Computed values

Q: What does PBEsol give for CsKS in P42/mmc (on the lattice of CsRbS)?
A: The computed band gap is 1.65 eV.

Q: What does PBEsol+DMFT give for HfV$_2$Si$_6$ in C222?
A: The computed band gap is 0.00 eV.

Q: What does TASK give for RbPN$_2$ in Fd$\bar{3}$m?
A: The computed band gap is 4.59 eV.

Q: What does B1WC give for Bi$_2$TlO$_4$F in C2/m?
A: The computed band gap is 2.66 eV.

Q: What does HSE06 give for cubic AuCa₃N in Pm3̄m (+2.4% strain along [001], no Poisson relaxation)?
A: The computed band gap is 0.00 eV.

Task: estimate the PBEsol+D3(BJ) result for BeCuP in F$\bar{4}$3m.
Answer: computed band gap 0.77 eV

Q: What does rVV10 give for SiSeS in P2$_1$?
A: The computed band gap is 2.27 eV.

Q: What does sX-LDA give for GaPbIO$_6$ in P312?
A: The computed band gap is 2.89 eV.

Q: What does HSE06 give for BiLi₂Rb in R3m (using the RbLi₂Sb cell parameters) (remark: doubtful)?
A: The computed band gap is 0.43 eV.

Task: estimate the r2SCAN result for Sc$_2$O$_2$Te in P$\bar{3}$m1.
Answer: computed band gap 0.00 eV

Q: What does rVV10 give for HfIn2N2 in Pm?
A: The computed band gap is 0.00 eV.

Q: What does HSE06+D3(BJ) give for Ga2Se3 in Cmc21?
A: The computed band gap is 1.55 eV.
As measured, Ga2Se3 (phase not stated) has a band gap of 1.98 eV.

Q: What does AK13 give for Sr$_2$Sn in Fm$\bar{3}$m (8 GPa)?
A: The computed band gap is 1.05 eV.

Q: What does HSE06 give for CaLaIr in I4mm?
A: The computed band gap is 0.00 eV.

Task: estimate the r2SCAN result for PdPtAgZn in I4/mmm.
Answer: computed band gap 0.00 eV

Q: What does HSE12s give for ZnY$_3$N in Pmmm (with the lattice vectors of MgY$_3$N)?
A: The computed band gap is 0.00 eV.